Simulation summary

1. PuBr3-type dysprosium chloride(001) surface, Cl-terminated, with DyCl beneath: r2SCAN+rVV10 out-of-plane displacement of outer chlorine atoms (positive away from the slab centre) 0.08 Å
2. tin triphosphide(10-11) surface (space group R-3m), SnP-terminated, with 2 P beneath: DFT-r2SCAN out-of-plane displacement of outer tin atoms (positive away from the slab centre) 0.21 Å, out-of-plane displacement of outer phosphorus atoms (positive away from the slab centre) -0.23 Å